Computed values

ordered NiGe0.25Si0.75 [No. 6] was studied in PBEsol, where its density of states within about 0.2 eV of the Fermi level equals 0.254 states/eV per atom.
ordered Mg0.25Zn0.75O [No. 38] (-1.2% strain applied along the [010] axis) was studied in rigid-ion Morse (force field), where its energy relative to the unstrained cell equals 0.521 meV/atom and its uniaxial stress, positive in tension equals -1.208 GPa.
Ga3Al2BN6 [Cm] was studied in PBEsol, where its mean electron mass equals 0.28 electron masses.
the lanthanum ruthenium germanide LaRu2Ge2 [No. 139] was studied in r2SCAN, where its theoretical band gap equals 0.00 eV.
Within PBE, LiBiHf2O6 [C2/m] (-0.8% biaxial strain in the (001) plane) is found to have a volume of 15.3 Å³ per atom.
Fe3N4 [Fd-3m] was studied in r2SCAN, where its density of states within about 0.4 eV of the Fermi level equals 0.467 states/eV per atom, its spin polarisation near the Fermi level equals -1.99 % and its largest spin moment on one atom equals 1.803 μB.
Within PBE, ZnSiO3 [C2/m] is found to have a theoretical smallest direct gap of 2.647 eV.
vacancy-ordered double perovskite rubidium hexabromostannate(IV) [No. 225] (+1.5% (110) biaxial strain) was studied in PET-OMat-S+D3(BJ) (machine-learned potential), where its volume equals 34.8 Å³ per atom.
the rubidium copper vanadium nitride RbCuVN2 [No. 115] was studied in r2SCAN, where its net moment equals 0.20 μB per atom.
Within PBEsol, Re2AgIn intermetallic [No. 123] is found to have an energy of formation of 0.86 eV per atom.
Within PBEsol, Li2AgAl intermetallic [No. 216] (lattice fixed to that of Li2AgIn) is found to have a bulk modulus of 31 GPa.
Ni5Pd3 intermetallic [No. 139] was studied in MACE-MPA-0 (machine-learned potential), where its bulk modulus equals 186 GPa.